First-principles data

With r2SCAN+rVV10, we obtain for MoNbSeTe3 [P3m1] (remark: doubtful: it includes the strain energy of another functional's geometry) an E_form of -0.52 eV atom⁻¹.

With DFT (LDA), we obtain for intermetallic RuCoPtPd [Pmmm] a near-Fermi-level density of states (DOS, window half-width ≈ 0.2 eV) of 1.593 states/eV per atom, an average vF of 3.009 10⁵ m/s, a spin polarization P close to the Fermi level of -11.66 % and a largest local magnetic moment (spin contribution) of 1.350 μ_B.

Calculations on Al3N2As [I-4m2] (under biaxial strain of +1.5% in the (001) plane) with HSEsol yield a computed bandgap of 0.54 eV.

Calculations on intermetallic V2CuGa [Ama2] with AM05 yield a near-Fermi-level density of states (DOS, window half-width ≈ 0.2 eV) of 0.938 states/eV per atom.